| crystal | system | method | remark | result |
|---|---|---|---|---|
| gaseous Me2NNH2 | name: 1,1-dimethylhydrazine | ωB97X-D3(BJ) | - | zero-point energy 2.997 eV |
| gaseous SiBrI2⁻ | singlet, anion of: bromodiiodosilyl radical | ωB97X-D3(BJ) | - | zero-point energy 0.076 eV |
| gaseous BCl(OtBu)⁺ | singlet, cation of: (tert-butoxo)chloroboron | ωB97X-D3(BJ) | - | zero-point energy 3.566 eV |
| gaseous PtCl2(CO)2⁻ | doublet, anion of: dicarbonyldichloroplatinum | ωB97X-D3(BJ) | - | zero-point energy 0.469 eV; lowest harmonic wavenumber 51 cm-1; highest harmonic wavenumber 2147 cm-1 |
| gaseous CuCl(thf)⁺ | doublet, cation of: chloro(tetrahydrofuran)copper | ωB97X-D3(BJ) | - | zero-point energy 3.296 eV |
| gaseous SeOF3⁺ | singlet, cation of: trifluorooxoselenium | ωB97X-D3(BJ) | - | zero-point energy 0.323 eV; lowest harmonic wavenumber 262 cm-1; highest harmonic wavenumber 1148 cm-1 |
| gaseous TeO(OH)2⁻ | doublet, anion of: dihydroxooxotellurium | ωB97X-D3(BJ) | - | zero-point energy 0.766 eV; lowest harmonic wavenumber 96 cm-1; highest harmonic wavenumber 3851 cm-1 |
| gaseous Ir(acac)(C2H4)⁻ | doublet, anion of: (acetylacetonato)(ethylene)iridium | ωB97X-D3(BJ) | - | zero-point energy 4.481 eV |
| gaseous IrO2H | name: hydridodioxoiridium | ωB97X-D3(BJ) | - | zero-point energy 0.363 eV |
| gaseous HONO | name: nitrous acid | ωB97X-D3(BJ) | - | zero-point energy 0.566 eV |
| gaseous LuBr2⁺ | singlet, cation of: lutetium dibromide | ωB97X-D3(BJ) | - | zero-point energy 0.039 eV |
| gaseous Si2H5Cl | name: chlorodisilane | ωB97X-D3(BJ) | - | zero-point energy 1.195 eV; lowest harmonic wavenumber 106 cm-1; highest harmonic wavenumber 2265 cm-1 |
| gaseous MoO2S | name: dioxosulfidomolybdenum | ωB97X-D3(BJ) | - | zero-point energy 0.214 eV |
| gaseous GaF3(SMe2) | name: (dimethyl sulfide)trifluorogallium | ωB97X-D3(BJ) | - | zero-point energy 2.310 eV |
| gaseous TaCl3Br⁻ | triplet, anion of: bromotrichlorotantalum | ωB97X-D3(BJ) | a ground state's spin is unsure | zero-point energy 0.095 eV; lowest harmonic wavenumber 23 cm-1; highest harmonic wavenumber 341 cm-1 |
| gaseous 1,2,4,5-C6H2F4⁻ | doublet, anion of: 1,2,4,5-tetrafluorobenzene | ωB97X-D3(BJ) | the ion is at best metastable | zero-point energy 1.729 eV |
| gaseous BClBr | name: bromochloroboron | ωB97X-D3(BJ) | - | zero-point energy 0.113 eV |
| gaseous AlMe2(StBu) | name: (tert-butanethiolato)dimethylaluminium | ωB97X-D3(BJ) | - | zero-point energy 5.352 eV |
| gaseous O2CH⁻ | singlet, anion of: the neutral radical of the formato ligand | ωB97X-D3(BJ) | - | zero-point energy 0.552 eV |
| gaseous MgH(OMe)⁺ | doublet, cation of: hydrido(methoxo)magnesium | ωB97X-D3(BJ) | - | zero-point energy 1.147 eV; lowest harmonic wavenumber 79 cm-1; highest harmonic wavenumber 3172 cm-1 |
| gaseous P(NCO)3⁺ | doublet, cation of: tris(isocyanato)phosphine | ωB97X-D3(BJ) | - | zero-point energy 1.195 eV |
| gaseous [(AlBr3)2]⁺ | doublet, cation of: aluminium tribromide dimer | ωB97X-D3(BJ) | - | zero-point energy 0.236 eV; lowest harmonic wavenumber 46 cm-1; highest harmonic wavenumber 556 cm-1 |
| gaseous GeMe2(vinyl)⁻ | singlet, anion of: dimethyl(vinyl)germanium | ωB97X-D3(BJ) | - | zero-point energy 3.071 eV |
| gaseous AlH3(NH3)⁺ | doublet, cation of: amminetrihydridoaluminium | ωB97X-D3(BJ) | - | zero-point energy 1.559 eV; lowest harmonic wavenumber 77 cm-1; highest harmonic wavenumber 3532 cm-1 |